Simulation summary

monoclinic La6As2PSb3 (C2/m) / PET-MAD-S 1.6 (machine-learned potential) / transverse speed of sound in a polycrystal: 2.473 km/s / elastic Debye temperature: 257.4 K